G0W0 from r2SCAN (with r2SCAN's spin-orbit coupling added) run on barium aluminum arsenide (Ba₃AlAs₃) in #64 finished: smallest direct bandgap in single-shot GW (G₀W₀) with spin–orbit effects = 1.50 eV, computed minimum direct gap minus fundamental gap from G0W0 with spin-orbit coupling = 0.01 eV
HSE06+D3 run on Cu₂HgSiTe₂Se₂ in #5 finished: V/N = 24.1 Å³ per atom